DFT results

According to LAK on r²SCAN geometries, an In atom (bonded to 6 O; 3.23 Å from the defect) at interstitial H (charge -1; as H on metal; nearest metals Zn at 1.7 Å, Zn at 1.7 Å, Zn at 1.8 Å, Zn at 2.8 Å and In at 3.2 Å) in non-crystalline In-Zn oxide of metal composition In:Zn = 1:2 (remark: such values missed their lab check, which had only other elements; a learned potential made the glass; it may ionize in a larger cell; usually not the lowest form at this charge) has a ¹¹⁵In quadrupole coupling C_Q (eQV_zz/h) of -88 MHz.